| Formula | Symmetry | Case | Functional | Remark | Result |
|---|---|---|---|---|---|
| SrPdSb | P6$_{3}$/mmc, #194 | Bi$_{\mathrm{Sb}}$ center, 1 in every 8 substituted | DFT (r2SCAN) | - | density of states within about 0.4 eV of the Fermi energy 0.696 states/eV per atom |
| ZrMn$_{2}$B$_{2}$ | I4/mmm, #139 | neutral Va$_{\mathrm{Zr}}$ center, 25-atom simulation cell | DFT (r2SCAN) | - | density of states within about 0.4 eV of the Fermi energy 0.615 states/eV per atom; spin polarization ratio near the Fermi energy 0.59 %; total spin moment per cell 19.33 Bohr magnetons; largest local spin magnetic moment μ$_{spin}$ 2.217 Bohr magnetons |
| 1T-niobium(IV) telluride | - | Pb$_{\mathrm{Nb}}$ center, 11.1% Pb-doped | r2SCAN+rVV10 | doubtful: the cells may differ in a second way, such as a distortion that only some of them made, so their differences needn't come from the stated change | density of states within about 0.4 eV of the Fermi energy 0.483 states/eV per atom |
| V$_{2}$AlN | R-3m, #166 | neutral N$_{\mathrm{i}}$ center, 28-atom simulation cell | HSEsol | - | density of states within about 0.4 eV of the Fermi energy 0.516 states/eV per atom |